DFT results

amorphous SiO2 with 4.1 OH per nm², reaction [C2H3O2]* + Mo(PhEt)2 → [C2H3O2]Mo(PhEt)* + PhEt (Mo(PhEt)2 = bis(ethylbenzene)molybdenum) at a full inhibitor layer of acetic acid (bound by AcOH + OH* → C2H3O2* + H2O; 3.4 per nm²), 1.45 nm² cell | HSE06-D3(BJ)//r2SCAN+rVV10 (remark: not checked against measurements; from a constrained structure, not a true saddle; one patch of a glass that a learned potential made; the slab has a lower form) | apparent barrier (transition state vs. separated reactants): 1.50 eV | activation energy from the adsorbed state: 2.24 eV